When barium tritelluride (BaTe3) in P-421m is calculated with DFT-PBEsol, the lowest optical phonon at the zone centre (negative if imaginary) is 10.82 cm⁻¹. When BeLiAs in P4/nmm (+1% [100] uniaxial strain) is calculated with PET-OMat-S (machine-learned potential), the lowest optical phonon at the zone centre (negative if imaginary) is 120.1 cm⁻¹.